Simulation summary

orthorhombic Pca21 HfO2 in which La takes 12.5% of the metal sites by filling one adjacent metal plane after another normal to the a axis and 3.12% of the O atoms are removed to balance the charge, Hf28La4O62 supercell, zero stress
functional: r²SCAN+rVV10
mean Born effective charge of La: 4.27 e
mean Born effective charge of Hf: 5.16 e
mean Born effective charge of O: -2.61 e

*Ru(PF3)5 → *Ru(PF3)4 + *PF3 on Ru(0001) (PF3 precoverage 1.9 nm⁻²), supercell area of 1.59 nm²
functional: rev-vdW-DF2
remark: this method missed its lab check on clean surfaces' barriers; any barrier to entering the layer is left out; the saddle is mainly another motion than the bond's breaking; further bonds break past the saddle
energy of the transition state relative to the gas-phase reactant: -0.27 eV